GGA-PBEsol run on RbHgTlCl6 (P312) finished: static dielectric constant κ = 9.2
r2SCAN meta-GGA run on orthorhombic KScRu₂O₆ (Imm2) finished: unit-cell edge length a = 5.576 Å, lattice parameter b = 7.579 Å, lattice parameter c = 5.373 Å
PBEsol+DMFT run on tetragonal Ti₄MoC₄ (I4/m) finished: calculated band gap = 0.00 eV
HSEsol run on rhombohedral LaNiO₃, ruthenium substituting for nickel (Ru_Ni), 12.5% Ru doping finished: net magnetic moment of the simulation cell (spin only) = 12 μB, max. atomic spin moment m_s = 1.800 μB